DFT results

1. S_Si at the coincidence interface of tetragonal MoSi2(110) with α-quartz SiO2(0001) terminated by O, one solute atom per 1.59 nm², matched at 9:7 surface cells, rotated by 19°, SiO2 strained by 4.4% and 4%: RPBE (remark: not checked against measurements; an idealized interface, with no sites tried inside the SiO2; the partner has distorted) segregation energy from a substitutional site in bulk MoSi2 (negative if bound) (most stable site) -2.35 eV
2. antimony substituted on an Si site at the coincidence interface of tetragonal MoSi2(110) with titanium(0001), substituting on the most open Si site, one solute atom per 0.71 nm², matched at 4:9 surface cells, rotated by 0.1°, Ti strained by 2.8% and 2.5%: r²SCAN (remark: not checked against measurements; an idealized interface, with no sites tried inside the Ti; a lower structure may exist; a lower, rearranged form isn't counted) segregation energy from a substitutional site in bulk MoSi2 (negative if bound) -0.94 eV
3. Al on the Si site at the tetragonal MoSi2(110)‖β-Si3N4(0001) coincidence interface, substituting on the most compressed Si site, one solute atom per 0.53 nm², matched at 3:1 surface cells, rotated by 29.9°, Si3N4 strained by 3.1% and 2.8%: r²SCAN (remark: not checked against measurements; an idealized interface, with no sites tried inside the Si3N4) segregation energy from a substitutional site in bulk MoSi2 (negative if bound) -0.08 eV
4. nickel substituted for molybdenum at the (112)[1-10] symmetrical tilt grain boundary in C11b-structured MoSi2, substituting on the most open Mo site, one solute atom per 0.82 nm²: r²SCAN (remark: not checked against measurements) segregation energy from a substitutional site in bulk MoSi2 (negative if bound) 0.06 eV
5. Mo in place of Si at the MoSi2(110) (tetragonal) / TaN(0001) (WC-type, Ta-terminated) coincidence interface, substituting on the most compressed Si site, one antisite atom per 0.71 nm², matched at 4:9 surface cells, rotated by 0.1°, TaN strained by 2.8% and 2.5%: r²SCAN (remark: not checked against measurements; an idealized interface, with no sites tried inside the TaN) segregation energy from a substitutional site in bulk MoSi2 (negative if bound) -0.10 eV
6. Ni substituting for Si at the tetragonal MoSi2(110)/Ti-terminated TiN(111) coincidence interface, one solute atom per 0.71 nm², matched at 4:9 surface cells, rotated by 0.1°, TiN strained by 0.9% and 0.6%: RPBE (remark: not checked against measurements; an idealized interface, with no sites tried inside the TiN) segregation energy from a substitutional site in bulk MoSi2 (negative if bound) (most stable site) -0.72 eV